DFT results

compound, space group, system, method, remark, result
ZrMnRh₂, "P4/mmm, tetragonal", "neutral boron interstitial (Bᵢ), 32 atoms/cell", r²SCAN+rVV10, not the ground state, density of states N(E) averaged over approximately E_F ± 0.4 eV 0.307 states/eV per atom; spin polarization P close to the Fermi level -47.51 %; total spin moment per cell 35.92 μ_B; max. atomic spin moment m_s 4.150 μ_B
rock-salt InP, -, "indium-site nickel (Ni_{In}), 1-in-16 replacement", DFT-r2SCAN, -, density of states N(E) averaged over approximately E_F ± 0.4 eV 0.406 states/eV per atom
CsSnSb, "C2/m, monoclinic", "neutral vacancy on the tin sublattice (V_{Sn}), 36 atoms/cell", DFT-PBEsol, -, density of states N(E) averaged over approximately E_F ± 0.4 eV 0.295 states/eV per atom
Ti₃Sn, "Pm-3n, cubic", -, DFT (LDA), -, density of states N(E) averaged over approximately E_F ± 0.4 eV 1.554 states/eV per atom
Al4N2PAs, P3m1, "C substituting for As, 1 in 4", rev-vdW-DF2, -, density of states N(E) averaged over approximately E_F ± 0.4 eV 0.097 states/eV per atom
CaPdCd, Pnma, "neutral Ca vacancy, 24-atom cell", DFT-HSE06, -, density of states N(E) averaged over approximately E_F ± 0.4 eV 0.343 states/eV per atom
HfZr₅N₅, "P-1, triclinic", "zirconium-site niobium (Nb_{Zr}) (site 3 of 3), 1-in-15 replacement", r²SCAN+SOC, -, density of states N(E) averaged over approximately E_F ± 0.4 eV 0.371 states/eV per atom
NbPd₆Cu, "P4/mmm, tetragonal", "neutral antisite palladium on the copper sublattice (Pd_{Cu}), 32 atoms/cell", DFT-r2SCAN, -, density of states N(E) averaged over approximately E_F ± 0.4 eV 0.743 states/eV per atom
Sr₂Pd₃AuGa₄, "P-4m2, tetragonal", -, DFT-r2SCAN, -, density of states N(E) averaged over approximately E_F ± 0.4 eV 0.472 states/eV per atom
MgRu₂B₂, "P4/mbm, tetragonal", "ruthenium-site platinum (Pt_{Ru}), 1-in-12 replacement", r²SCAN+rVV10, -, density of states N(E) averaged over approximately E_F ± 0.4 eV 0.326 states/eV per atom
Mo₂V₂S₅Se₃, "P1, triclinic", "molybdenum-site scandium (Sc_{Mo}) (next to 3 S and 3 Se), 1-in-4 replacement", r²SCAN+D3(BJ)-ATM, "doubtful: the cells may be in different spin or electronic states, so their differences needn't come from the stated change", density of states N(E) averaged over approximately E_F ± 0.4 eV 0.420 states/eV per atom
TaRu₂RhAl₂, "P4mm, tetragonal", "neutral vacancy on the aluminum sublattice (V_{Al}) (next to 5 Al, 4 Rh, 4 Ru and 1 Ta), 48 atoms/cell", r²SCAN+SOC, -, density of states N(E) averaged over approximately E_F ± 0.4 eV 0.573 states/eV per atom
La₂Co₅B₄, "Fmmm, orthorhombic", -, TM, -, density of states N(E) averaged over approximately E_F ± 0.4 eV 0.468 states/eV per atom
Au2Ag7, P-62m, -, rVV10, -, density of states N(E) averaged over approximately E_F ± 0.4 eV 0.276 states/eV per atom
In₆AlP₃As₄, "Cm, monoclinic", "arsenic-site silicon (Si_{As}) (site 4 of 4), 1-in-12 replacement", DFT-r2SCAN, -, density of states N(E) averaged over approximately E_F ± 0.4 eV 0.410 states/eV per atom
BaCo2P2O8, R-3, -, DFT-PBEsol, -, density of states N(E) averaged over approximately E_F ± 0.4 eV 0.310 states/eV per atom; spin polarization P close to the Fermi level -99.85 %; max. atomic spin moment m_s 2.569 μ_B
Sc2Co3Pt, R-3m, "neutral O interstitial, 24-atom cell", DFT-PBEsol, -, density of states N(E) averaged over approximately E_F ± 0.4 eV 0.970 states/eV per atom; spin polarization P close to the Fermi level -30.03 %; total spin moment per cell 9.148 μ_B; max. atomic spin moment m_s 1.002 μ_B
TiAl7, C2/m, "Nb substituting for Ti, 1 in 9", DFT-r2SCAN, doubtful, density of states N(E) averaged over approximately E_F ± 0.4 eV 0.459 states/eV per atom
Ti₈PbO₉, "R3m, rhombohedral", pair in the middle configuration, DFT-r2SCAN, -, density of states N(E) averaged over approximately E_F ± 0.4 eV 0.289 states/eV per atom; E(pair) − E(isolated defects) -0.829 eV
SrLaIr, P21/m, "Pt substituting for Ir, 1 in 8", r²SCAN+SOC, -, density of states N(E) averaged over approximately E_F ± 0.4 eV 0.568 states/eV per atom
VCrB₂, "Amm2, orthorhombic", "neutral vacancy on the vanadium sublattice (v_{V}), 28 atoms/cell", LAK, -, density of states N(E) averaged over approximately E_F ± 0.4 eV 0.382 states/eV per atom
Pd₄Ag₅Sn₃, "P3m1, trigonal", "tin-site arsenic (As_{Sn}) (next to 6 Ag and 6 Sn), 1-in-12 replacement", DFT-PBEsol, -, density of states N(E) averaged over approximately E_F ± 0.4 eV 0.359 states/eV per atom
Ba₂Zn₄InGe₃, "P-4m2, tetragonal", -, DFT-HSE06, -, density of states N(E) averaged over approximately E_F ± 0.4 eV 0.224 states/eV per atom
Ti3C2Si, P63/mmc, -, DFT-HSE06, -, density of states N(E) averaged over approximately E_F ± 0.4 eV 0.247 states/eV per atom
V6PtGa, Pm-3, -, MS-PBEl, -, density of states N(E) averaged over approximately E_F ± 0.4 eV 1.113 states/eV per atom
In₅Ga₃Te₈, "I4/mmm, tetragonal", "neutral hydrogen interstitial (Hᵢ), 32 atoms/cell", vdW-DF2, -, density of states N(E) averaged over approximately E_F ± 0.4 eV 0.395 states/eV per atom
Au₅InGe, "P4/mmm, tetragonal", "neutral vacancy on the indium sublattice (V_{In}), 28 atoms/cell", r²SCAN+SOC, -, density of states N(E) averaged over approximately E_F ± 0.4 eV 0.345 states/eV per atom
NbWSi₂C₄, "P3m1, trigonal", "carbon-site boron (B_{C}) (next to 1 Si and 3 W), 1-in-16 replacement", r²SCAN+D3(BJ)-ATM, -, density of states N(E) averaged over approximately E_F ± 0.4 eV 0.334 states/eV per atom
Pt₄AgTe₈, "I-4m2, tetragonal", "tellurium-site selenium (Se_{Te}) (4-fold site), 1-in-16 replacement", DFT (LDA), -, density of states N(E) averaged over approximately E_F ± 0.4 eV 0.429 states/eV per atom
GdRu₃B₂, "P6/mmm, hexagonal", -, DFT-PBEsol, -, density of states N(E) averaged over approximately E_F ± 0.4 eV 0.695 states/eV per atom; spin polarization P close to the Fermi level 5.25 %; max. atomic spin moment m_s 7.010 μ_B
CaScZn₄, "F-43m, cubic", -, WC, -, density of states N(E) averaged over approximately E_F ± 0.4 eV 0.574 states/eV per atom
Nb₄InC₂P, "P-6m2, hexagonal", "phosphorus-site chlorine (Cl_{P}), 1-in-4 replacement", r²SCAN+D3(BJ), -, density of states N(E) averaged over approximately E_F ± 0.4 eV 0.402 states/eV per atom